DFT results

Within transition-state theory on HSE06-D3(BJ)//r2SCAN+rVV10 with a ωB97M-V cluster correction, the etch step (*O)SiF3 + COF2(g) → *OCOF + SiF4(g) (COF2 breaking the last Si-O back bond; once the site has reacted with 2 HF) on amorphous SiO2 with 4.1 OH per nm² (at the Si that starts bonded to F at 1.56, F at 1.57, F at 1.57 and O at 1.60 Å, whose 1.60 Å bond breaks, 1.45 nm² cell) (remark: r2SCAN+rVV10 missed its lab check on barriers; one patch of a glass that a learned potential made; one site of one small amorphous model; the surface is metastable, as it has a lower form) is found to have a log10 reaction rate (s⁻¹ per free site, from gas, 1 Torr, 25 °C) of -25.0, a log10 reaction rate (s⁻¹ per free site, from gas, 1 Torr, 250 °C) of -14.2, a log10 reaction rate (s⁻¹ per free site, from gas, 1 Torr, 600 °C) of -8.2, a log10 of the elementary-step rate constant in s⁻¹ from the adsorbed state at T = 25 °C of -20.3, a log10 of the elementary-step rate constant in s⁻¹ from the adsorbed state at T = 250 °C of -7.0 and a log10 of the elementary-step rate constant in s⁻¹ from the adsorbed state at T = 600 °C of 0.1.

Within r2SCAN+rVV10, a divacancy formed by removing two neighbouring S atoms from the same plane of a free-standing 2H-MoS2 monolayer (remark: not checked against measurements) is found to have an E_f^0 referenced to α-sulfur of 5.86 eV, an energy of formation when neutral, molybdenum-rich environment of 3.09 eV and an energy of formation when neutral, sulfur-rich environment of 5.86 eV.